## Ra2TeH2, film, in (101) orientation,, ~8 Å thick, indexed on the ordered crystal's axes, outermost H replaced by Cl
HSE06 hybrid DFT results
calculated band gap: 2.80 eV